Task: estimate the HSE06 on r²SCAN geometries result for an H atom (neighbours Zn at 1.78 Å (which has 4 O), In at 1.84 Å (4 O); nearest O at 2.58 and 2.61 Å) at an O vacancy holding two H (charge 0; as two H on metals; the missing O was bonded to 2 In and 1 Zn; nearest metals In at 2.1 Å, In at 2.5 Å, Zn at 2.5 Å, Zn at 2.6 Å and Zn at 3.7 Å) in underdense amorphous InGaZnO₄ of density 4.75 g/cm³ (remark: such values missed their lab check, which had only other elements; a learned potential made the glass).
Answer: ²H quadrupole coupling constant C_Q 0.045 MHz and quadrupolar asymmetry parameter ηQ 0.69